| Crystal | Symmetry | Theory | Largest screened d-shell local moment in the paramagnetic phase [Bohr magnetons] | Instantaneous d-shell moment (maximum over sites) [Bohr magnetons] | Quasiparticle mass renormalization |
|---|---|---|---|---|---|
| MoTa2W3 | P-3m1 | PBEsol+DMFT | 0.000 | 1.718 | 1.017 |